Computed values

* cubic gallium phosphide, substitutional germanium impurity at the gallium site (Ge_Ga), q = +1: DFT (r2SCAN) Ge–P interatomic distance (4 closest P neighbours) 2.35 Å, k_stretch(Ge–P) for the 4 nearest P atoms 7.0 eV/Å²
* zinc blende indium phosphide, substitutional germanium impurity at the indium site (Ge_In), q = +1: DFT-PBEsol Ge–P interatomic distance (4 closest P neighbours) 2.40 Å, k_stretch(Ge–P) for the 4 nearest P atoms 5.4 eV/Å²